{"formula": "GdB6", "sg": "Pm-3m", "xc": "WC", "remark": "doubtful", "mean density of states in a window of roughly ±0.2 eV centred on E_F [states/eV per atom]": 0.115, "spin polarization near the Fermi level [%]": 7.77}